First-principles data

HSE06 hybrid DFT gives ordered Zn₀.₂₅Cd₀.₇₅S₀.₂₅Te₀.₇₅ (R3m, No. 160) an energy of mixing ΔE_mix (reference states: Cd₄STe₃ and Zn₄STe₃, both in space group P4̄3m) of 6.784 meV/atom.